| Crystal | Theory | Remark | Result |
|---|---|---|---|
| Ir in place of one Mo atom 3.1 Å below the Si-terminated tetragonal MoSi2(112) surface | RPBE on rescaled rev-vdW-DF2 geometries | the same calculation in rev-vdW-DF2 missed its lab check on pure metals | substitution energy (Ir taken from solid Ir, Mo returned to solid Mo) 0.20 eV; segregation energy (from the like site 5.0 Å deep, negative if this site is favored) -0.23 eV |
| gas-phase reaction NH2Cl → NH2 + Cl | r2SCAN-D4//PBE0-D3(BJ) | not checked against measurements | bond dissociation enthalpy at 298 K 243.4 kJ/mol |